formula	symmetry	system	theory	remark	result
t-phase ZrO₂ (P42/nmc) with 6.25% Gd (cation-site basis) and 1.56% compensating O vacancies (O-site basis)	-	in-plane lattice fixed to the polar phase's (111) plane at -3% biaxial strain, most stable orientation of this phase, one Zr₃₀Gd₂O₆₃ special quasirandom structure	r2SCAN+rVV10	the tetragonal cell is distorted, and is tetragonal only on average	Gd effective coordination number 7.6; mean bond length around Gd 2.345 Å; Zr effective coordination number 6.4; mean bond length around Zr 2.134 Å; O effective coordination number 3.3; mean bond length around O 2.144 Å
MoSi₂	#139	Li diffusion by exchange with a vacancy, substitutional on the Si site, paired with V_Si	RPBE on r2SCAN geometries	not checked against measurements; activation energies built on it missed their lab check	migration energy in the (001) plane 0.40 eV; upper bound on the barrier to 3D long-range migration, Em 1.77 eV; highest saddle-point energy for solute jumps, relative to the most stable solute–vacancy pair 0.10 eV
Rh	#225	O interstitial at the (111) coherent twin boundary	RPBE on r2SCAN geometries	not checked against measurements	segregation energy for the most stable site in the planar fault, with negative values meaning binding 0.007 eV
otherwise hydrogen-covered germanium (110) face	-	band of the umbrella of GeH3 bonded to Ge (one mode per cell) at the reacting site before the step GeH3* → GeH* + H2(g) (at two bonded surface atoms (Ge-GeH3 and Ge-H)), A_cell = 1.4 nm²	rev-vdW-DF2	-	band position (harmonic approximation) 742 1/cm
low-density amorphous structure of InGaZnO₄ at 5.24 grams per cubic centimetre	-	Zn atom (bonded to 4 O; 3.59 Å from the defect) at interstitial H (charge -1; as a hydroxyl; nearest metals Ga at 2.4 Å, Zn at 2.5 Å, Ga at 3.1 Å, Ga at 3.6 Å and Zn at 3.6 Å)	LAK on r2SCAN geometries	such values missed their lab check; a learned potential made the glass; it may ionize in a larger cell; metals trap two of the electrons, and in HSE06 such forms are almost never as stable as charge +1; includes a lasting rearrangement of the glass	⁶⁷Zn C_Q 22.2 MHz
OH-terminated α-Al₂O₃(0001) with 15.3 bridging OH nm⁻²	-	band of the Al-O stretch of OH bonded to two Al and Hf (mixed with the skeletal bend at Al bonded to six O; motion of the slab's own bonds; one mode per cell) at the reacting site after the step O-H* + HfI4 → O-HfI3* + HI, A_cell = 1.4 nm²	rev-vdW-DF2	such values missed their lab check in r2SCAN+rVV10; the product may have lower forms; less sure, as it couples to atoms that were held	band position (harmonic approximation) 618 1/cm
gaseous FeEt(CO)	-	name: carbonyl(ethyl)iron	ωB97M-V//ωB97X-D3(BJ)	not checked against measurements; a ground state's spin is unsure; spin-contaminated	adiabatic ionization energy (AIE) including structural rearrangement of the cation 6.97 eV
originally adsorbate-free amorphous HfO₂ following oxygen-to-fluorine exchange (0.8 O removed per nm², 2 F added per O removed)	-	A = 1.20 nm² per surface cell	rev-vdW-DF2//r2SCAN+rVV10	one patch of a glass that a learned potential made	surface-modification-induced change in vacuum level relative to the electrostatic potential at the slab center 0.28 eV
W(CH₃)Cl₅* + H* → WCl₅* + CH₄* step on the (110) surface of W	-	-	harmonic transition-state theory on RPBE//rev-vdW-DF2	the path may rise further; the barrier may be far too high, as the path may not begin at the reactant's lowest pose; only an estimate, as no saddle converged	lg(kf/s⁻¹) at 200 °C, site-normalised, unit coverages 13.0; lg(kf/s⁻¹) at 300 °C, site-normalised, unit coverages 13.1; lg(kf/s⁻¹) at 400 °C, site-normalised, unit coverages 13.1; log10 of the reverse rate constant in s⁻¹ at 300 °C, per site at unit coverages -12.2
amorphous ternary oxide containing indium and zinc in a mole ratio of 2 to 1	-	In atom (bonded to 5 O at 2.09 to 2.24 Å), defect-free, melt-quenched sample 2	LAK on r2SCAN geometries	such values missed their lab check, which had only other elements; a learned potential made the glass; the sign means little, as η is near 1	QCC C_Q for In-115 -85 MHz
amorphous-phase TiSi₂O₆	-	one H2 molecule, at the migration bottleneck of one glass model, inside a ring with 3 Ti, 4 Si and 7 O members, centred 2.22 Å from the nearest atom before gas insertion, tightest contact 2.05 Å from guest H to host O	r2SCAN+rVV10	a learned potential made the glass	hop length d over the migration barrier 3.3 Å; maximum net displacement of a glass atom in the jump over the barrier 0.2 Å; single-jump Ea from the less stable side (coarser settings) 0.20 eV; Em of that single hop from its lower-energy site (coarser settings) 0.22 eV
2% biaxially compressed free-standing ML 2H-MoS₂ containing one Nb_Mo defect	-	-	r2SCAN+rVV10	a lower bound, as the guest's own compounds aren't counted; not checked against measurements	formation energy of the neutral defect under Mo-rich conditions, with μ_Nb referenced to bcc Nb -0.15 eV; formation energy of the neutral defect under S-rich conditions, with μ_Nb referenced to bcc Nb -2.88 eV
ReCl + Cl channel of gas-phase ReCl₂ dissociation	-	-	PBE0-D3(BJ)//ωB97X-D3(BJ)	not checked against measurements; includes a large, rough spin-orbit shift; a ground state's spin is unsure	0 K bond dissociation energy 4.62 eV
Ce-doped polar orthorhombic Hf₀.₅Zr₀.₅O₂ (Pca2₁) with Ce on 6.25% of cation sites	-	(001) thin film, in-plane biaxial strain -2%, one Hf₁₅Zr₁₅Ce₂O₆₄ quasirandom supercell, homogeneous ferroelectric switching along the Pbcm path in which O²⁻ penetrates the cation planes	r2SCAN+rVV10	this method missed its lab check; real films switch at far lower fields	intrinsic Ec from the steepest slope of the path (forward) 17.6 MV/cm; intrinsic switching field from the maximum slope of the energy path, backward 17.4 MV/cm
the gas-phase dissociative ionization e⁻ + CuCp(C2Me2) → CuCp⁺ + MeC≡CMe + 2 e⁻	-	C2Me2: 2-butyne	B2GP-PLYP-D3(BJ)//ωB97X-D3(BJ)	not checked against measurements	thermochemical reaction threshold ΔE(0 K) 9.42 eV
amorphous Al2O3 between W(110) electrodes with 6.2 more O per nm²	-	mean line of the regular O atoms 3 to 5.5 Å from the metal in the amorphous Al2O3 in a stack	PBEsol ΔSCF on r2SCAN geometries	one small model of the interface; the stack has a lower, rebuilt form; the oxide's binding energies are probably too high	O 1s core-electron binding energy (CEBE) from the Fermi level, with one-line calibration to experiment 532.11 eV
defect complex of an oxygen vacancy and an added chlorine atom near the a-Al₂O₃/a-InGaZnO₄ heterointerface	-	6.4 angstroms inside the InGaZnO₄ (amorphous) from interface 1	HISS	one site in one model; includes a wider rearrangement of the stack; not checked against measurements	Eb(Cl) at constant q = +1 (vs. free Cl atom, Eb > 0 means bound) 3.62 eV; binding energy of Cl relative to a free Cl atom (positive if bound), Fermi level at the CBM of amorphous InGaZnO₄ 2.94 eV
amorphous In-Ga-Zn oxide (In:Ga:Zn = 10:1:1)	-	O atom (bonded to 3 In; 3.56 Å from the defect) at an O vacancy holding one H (charge +1; as H on metal; the missing O was bonded to 2 In and 1 Ga; nearest metals Ga at 2.0 Å, In at 2.4 Å, In at 2.7 Å, In at 3.1 Å and In at 3.3 Å)	LAK on r2SCAN geometries	such values missed their lab check; a learned potential made the glass	oxygen-17 quadrupolar coupling C_Q 4.29 MHz
pseudomorphic Au on bare TiC(100)	-	-	r2SCAN+rVV10	-	equibiaxial mismatch strain εxx = εyy relative to the film's own fcc (100) (tensile > 0) 5.4 %
bare Au(111) substrate	-	ordered monolayer of the thiol C6HF5S (R-SH → RS* + ½ H2, R = pentafluorophenyl), Γ = 2.75 molecules nm⁻², 1/cell	r2SCAN+rVV10 on rev-vdW-DF2 geometries	not checked against measurements; without the herringbone reconstruction	work function of the unfunctionalized surface 5.28 eV
isolated neutral Br–Tl atom pair	-	different orbitals for different spins, lowest state found	scalar-relativistic r2SCAN	-	⟨S²⟩ value at R = 1.4 Å 0.00; ⟨S²⟩ value at R = 1.5 Å 0.00; ⟨S²⟩ value at R = 1.6 Å 0.00; ⟨S²⟩ value at R = 1.8 Å 0.00; ⟨S²⟩ value at R = 2 Å 0.00; ⟨S²⟩ value at R = 2.2 Å 0.00
IrO2	P42/mnm	dissolved Ru, rich limits set by the pure elements or spontaneous vacancies, ignoring other compounds	r2SCAN	this method missed its lab check; this route is in doubt	activation energy for Ir-vacancy-mediated diffusion at equilibrium under Ir-rich conditions, referenced to the most stable site 8.60 eV; activation energy for Ir-vacancy-mediated diffusion at equilibrium under O-rich conditions, referenced to the most stable site 5.74 eV
anatase TiO2 with 6 Hf for Ti in 8 formula units	-	one quasi-random cell, stress-free, space group C2/m, the ideal anatase cell's axes a ≤ b	r2SCAN+rVV10	not checked against measurements	lattice parameter a 3.932 Å; cell parameter along the b axis 3.934 Å; c-axis length 10.282 Å; cell volume per formula unit 39.76 Å^3; maximum deviation of the cell angles from 90° 0.2 deg
AlN	-	interstitial Al, charge +3, atom: N with 5 Al at 1.87 to 2.15 Å, 2.1 Å from the defect	r2SCAN ΔSCF	such values missed their lab check	N 1s core-level binding energy shift from the defect-free crystal 2.30 eV; N 1s BE shift due to initial-state effects, relative to the perfect lattice 2.45 eV; ΔEB(N 1s) due to final-state effects (vs. the pristine host) -0.15 eV